ZrC (Fm-3m), Sb migration by the vacancy mechanism, on C's site, paired with a vacancy of C
functional: r2SCAN
remark: not checked against measurements; activation energies built on it missed their lab check
migration energy for three-dimensional diffusion: 3.49 eV
highest transition-state energy among the impurity hops, referenced to the ground-state impurity–vacancy complex: 3.06 eV

clean GaAs(110) surface, etch step *AsH + HCl(g) → Cl (on 1 Ga) + *AsH-H (HCl splitting its H-Cl bond; once the site has reacted with 1 HCl), cell area 1.35 nm²
functional: r2SCAN+rVV10
remark: not checked against measurements
E_ads = E(surface + reactant) − E(surface) − E(reactant): -0.76 eV
energy change on forming the product from the separated reactants: -0.45 eV

β-Si3N4(10-10) with 4.5 NH2 and 4.5 NH per nm², after replacing 1.5 NH2 per nm² by F, reaction NH2(surface) + HF(g) → F(surface) + NH3(g), 1.32 nm² cell
functional: rev-vdW-DF2//r2SCAN+rVV10
remark: not checked against measurements
mean energy change of the reaction on going from zero to this coverage: -1.06 eV
ΔE_r averaged over the coverage interval starting at 0.8 nm⁻² and ending at this coverage: -1.05 eV

Ta diffusion along the Σ7 (21-30)[0001] symmetric tilt grain boundary in hcp Ru
functional: RPBE
remark: the same calculation in r2SCAN missed its lab check; may depend on the cell's width
Q = E_f + E_m along [0001] (E_f = 0 if no defect must form): 3.23 eV
activation energy in the easiest direction minus the bulk value: -1.51 eV
segregation-corrected activation energy difference, Q_gb + E_seg − Q_bulk (easiest direction): -2.48 eV

monoclinic ZrO2 (P21/c), Ge on Zr's site next to a vacancy of O, charge -1, spin 1/2, on the O site with 3 Zr at a mean 2.09 Å, about C1 symmetry, nucleus: Zr with 6 O at 2.04 to 2.28 Å, 2.89 Å from the atom with the most spin
functional: r2SCAN on HSE06 geometries
remark: the isotropic part is numerically unsure by about 3 MHz; the isotropic part lacks core polarization; in a test radical the isotropic part was over 25% off the all-electron value
⁹¹Zr Fermi contact term A_iso: -23.4 MHz

InSb (F-43m) with Se replacing 3.12% of the Sb atoms (4.5×10²⁰ cm⁻³), periodic dopant array, charge state q = 0, cell fixed to the undoped r2SCAN+rVV10 lattice, no SOC
functional: r2SCAN
remark: not checked against measurements; the doped cell's gap is inverted
host-core-aligned shift of the valence band maximum (VBM) with doping: -0.067 eV
Bloch character retained by the valence band edge: 97 %
Se-projected weight of the valence-band edge: 1.1 %
doping-induced conduction band edge shift (aligned at the host cores): -0.173 eV
unfolded spectral weight of the conduction band minimum: 90 %
Se character of the CBM: 1.8 %

ordered Ga0.25Al0.75P (No. 215), molybdenum-on-gallium substitution, alloy with ordered site occupancies
functional: DD-RSH-CAM
nearest-neighbor Mo-P distance (charge state +1): 2.38 Å
magnitude of the Mo displacement from its lattice site for defect charge +1: 0.01 Å
nearest-neighbor Mo-P distance (charge state 0): 2.41 Å
magnitude of the Mo displacement from its lattice site for defect charge 0: 0.09 Å
nearest-neighbor Mo-P distance (charge state -1): 2.45 Å
magnitude of the Mo displacement from its lattice site for defect charge -1: 0.01 Å

tetragonal PbTiO3 (P4mm), interstitial Mn
functional: HSE06
remark: a lower state may be missing; this method missed its lab check on levels
ZPL (h⁺ capture at q = +2): 1.90 eV
reorganisation energy λ for hole capture by a centre of charge +2: 0.54 eV
average phonon energy for hole capture in charge state +2: 49 meV
lower bound on the HR factor for hole capture at charge +2: 11.2
classical activation barrier to radiationless hole capture at a centre of charge +2: 0.85 eV
emission peak energy for radiative hole capture in charge state +2: 1.36 eV

(110)-oriented ZnF2 surface, ligand transfer F* + AlCl(CH3)2 → CH3* + AlFCl(CH3), which hands CH3 to a top Zn atom (originally bonded to 5 F), 1.65 nm² supercell
functional: rev-vdW-DF2//r2SCAN+rVV10
remark: r2SCAN+rVV10 missed its lab check on barriers; a higher saddle may lie on the way; a more strongly bound state lies off this path
highest overall barrier between any state and a later state, with the desorption step counted: 1.92 eV

the reaction SiH3N(CH3)2* → SiH2N(CH3)2* + H* on Si-terminated tetragonal WSi2(112) precovered with 18.5 W per nm², 1.24 nm² cell
functional: RPBE//rev-vdW-DF2
remark: the saddle has no imaginary mode on a rigid slab; the layer is metastable; it binds differently on the clean surface
ΔΔE_TS (covered − clean, each vs. gas phase): -2.71 eV

H/Si(100)-(2×1) with H-Si-Si-H dimers, etch step (*Si)2(*SiH)Si• + C2F6(g) → (*Si)2(*SiH)SiF + CF3(CF2)(g) (the dangling bond taking F from C2F6), cell area 1.18 nm²
functional: HSE06-D3(BJ)//r2SCAN+rVV10 with a ωB97M-V cluster correction
remark: not checked against measurements
E_ads = E(surface + reactant) − E(surface) − E(reactant): -0.20 eV
reaction energy from separated reactants to separated products: -0.43 eV
energy of reaction from infinitely separated reactants to surface-bound products prior to desorption: -0.64 eV
desorption energy of the gas-phase product: 0.21 eV

a-In–Ga–Zn–O with cation ratio In:Ga:Zn = 1:3:6, Zn atom (bonded to 5 O; 3.70 Å from the defect) at interstitial H (charge -1; as H on metal; nearest metals Zn at 1.6 Å, In at 2.2 Å, Zn at 2.6 Å, Ga at 2.7 Å and Ga at 3.1 Å)
functional: LAK on r2SCAN geometries
remark: such values missed their lab check; a learned potential made the glass; usually not the lowest form at this charge; includes a lasting rearrangement of the glass
⁶⁷Zn quadrupole coupling constant (C_Q): 13.1 MHz